SrCaZnP₂ [Cmc2₁]
functional: HSE06 with spin–orbit coupling
undoped Seebeck coefficient with scattering by density of states (600 K): 320 μV/K
undoped Seebeck coefficient with scattering by density of states (900 K): 95 μV/K

DyCuSn [P63/mmc]
functional: r2SCAN with spin–orbit coupling
remark: The undoped crystal's own electrons and holes change the coefficient by 10 μV/K or more up to 10²¹ per cm³ at 300 K, up to 10²¹ at 600 K and up to 10²¹ at 900 K, and the second set's often at heavier doping and lower temperature too. Those values, of which some even have their sign reversed, hang on the overlap, and on giving electrons and holes the same relaxation time. r2SCAN can close a real gap. In the DFT code and without spin-orbit coupling, HSE06 gives these bands no gap
undoped Seebeck coefficient with scattering by density of states (300 K): 8 μV/K
undoped Seebeck coefficient with scattering by density of states (600 K): 13 μV/K
undoped Seebeck coefficient with scattering by density of states (900 K): 15 μV/K

ScAgGe [P-62m]
functional: HSE06 with spin–orbit coupling
undoped Seebeck coefficient with scattering by density of states (300 K): -11 μV/K
undoped Seebeck coefficient with scattering by density of states (600 K): 20 μV/K
undoped Seebeck coefficient with scattering by density of states (900 K): 38 μV/K

AgGa₂AsSe₂ [I4̄m2]
functional: r2SCAN with spin–orbit coupling
remark: The undoped crystal's own electrons and holes change the coefficient by 10 μV/K or more up to 10¹⁹ per cm³ at 600 K and up to 10¹⁹ at 900 K, and the second set's often at heavier doping and lower temperature too. Those values, of which some even have their sign reversed, hang on the gap, and on giving electrons and holes the same relaxation time. r2SCAN usually makes a gap too narrow. HSE06 gives these bands a gap of 0.84 eV
undoped Seebeck coefficient with scattering by density of states (300 K): -563 μV/K
undoped Seebeck coefficient with scattering by density of states (600 K): -267 μV/K
undoped Seebeck coefficient with scattering by density of states (900 K): -169 μV/K

AgIn₂AsS₂ [I4̄m2]
functional: r2SCAN with spin–orbit coupling
remark: The undoped crystal's own electrons and holes change the coefficient by 10 μV/K or more up to 10¹⁹ per cm³ at 600 K and up to 10²⁰ at 900 K, and the second set's often at heavier doping and lower temperature too. Those values, of which some even have their sign reversed, hang on the gap, and on giving electrons and holes the same relaxation time. r2SCAN usually makes a gap too narrow. HSE06 gives these bands a gap of 0.77 eV
undoped Seebeck coefficient with scattering by density of states (300 K): -407 μV/K
undoped Seebeck coefficient with scattering by density of states (600 K): -185 μV/K
undoped Seebeck coefficient with scattering by density of states (900 K): -120 μV/K

pyrochlore Ca₂Sb₂O₇
functional: r2SCAN with spin–orbit coupling
remark: The undoped crystal's own electrons and holes change the coefficient by 10 μV/K or more up to 10¹⁹ per cm³ at 600 K and up to 10²⁰ at 900 K, and the second set's often at heavier doping and lower temperature too. Those values, of which some even have their sign reversed, hang on the gap, and on giving electrons and holes the same relaxation time. r2SCAN usually makes a gap too narrow. HSE06 gives these bands a gap of 1.44 eV
undoped Seebeck coefficient with scattering by density of states (600 K): -428 μV/K
undoped Seebeck coefficient with scattering by density of states (900 K): -276 μV/K

SrB6 [Pm-3m]
functional: HSE06 with spin–orbit coupling
undoped Seebeck coefficient with scattering by density of states (300 K): -326 μV/K
undoped Seebeck coefficient with scattering by density of states (600 K): -212 μV/K
undoped Seebeck coefficient with scattering by density of states (900 K): -177 μV/K

Ge₇Si₂₅ [P1]
functional: r2SCAN with spin–orbit coupling
remark: The undoped crystal's own electrons and holes change the coefficient by 10 μV/K or more up to 10¹⁹ per cm³ at 900 K, and the second set's often at heavier doping and lower temperature too. Those values hang on the gap, and on giving electrons and holes the same relaxation time. r2SCAN usually makes a gap too narrow. HSE06 gives these bands a gap of 1.04 eV
undoped Seebeck coefficient with scattering by density of states (600 K): 69 μV/K
undoped Seebeck coefficient with scattering by density of states (900 K): 71 μV/K

CdZnSe₂ [P4̄m2]
functional: r2SCAN with spin–orbit coupling
undoped Seebeck coefficient with scattering by density of states (900 K): -691 μV/K

NaSrAs [P6̄2m]
functional: r2SCAN with spin–orbit coupling
undoped Seebeck coefficient with scattering by density of states (900 K): -799 μV/K

ScSiSe3 [R-3]
functional: r2SCAN with spin–orbit coupling
remark: The undoped crystal's own electrons and holes change the coefficient by 10 μV/K or more up to 10¹⁸ per cm³ at 900 K, and the second set's often at heavier doping and lower temperature too. Those values hang on the gap, and on giving electrons and holes the same relaxation time. r2SCAN usually makes a gap too narrow. HSE06 gives these bands a gap of 2.02 eV
undoped Seebeck coefficient with scattering by density of states (900 K): -714 μV/K

1T-HfS₂
functional: HSE06 with spin–orbit coupling
undoped Seebeck coefficient with scattering by density of states (900 K): 191 μV/K